First-principles data

Calculations on Ba2CaZnC4O12 in Pm with GGA-PBEsol (remark: doubtful) yield a hole effective mass (harmonic mean over directions) of 2.378 mₑ.

With LAK, we obtain for beta-Nb2C in P-31m a DOS within ~0.4 eV of E_F of 0.415 states/eV per atom.

Calculations on CdSe in P3121 with rSCAN yield a calculated E_gap of 0.59 eV. When CdSe (phase not stated) is measured, the band gap is 1.7 eV (n-type electrode).

Calculations on YP5 in P21/m (uniaxial strain ε = +0.8% along [010]) with GGA-PBEsol (remark: without LO-TO splitting) yield a highest phonon wavenumber at q = 0 (without LO–TO splitting) of 491 cm-1.

Calculations on Zn4Ag3 in I4/mmm with HSE yield an enthalpy of formation of -0.04 eV/atom.

With r²SCAN, we obtain for Hf3VN4 in P-6m2 a basal-plane resistivity due to electron-phonon scattering at 300 K of 140.6 μΩ-cm, a phonon contribution to the c-axis resistivity at 300 K of 58.02 μΩ-cm, a λ of 0.934 and an electron mean free path at 300 K of 1.873 nm.

Calculations on CaPb2SnTe4 in P4/mmm with GW (G0W0@r²SCAN) yield a calculated lowest direct bandgap of 0.885 eV.

With GGA-PBEsol, we obtain for CoCu in Amm2 a bulk modulus of 199 GPa.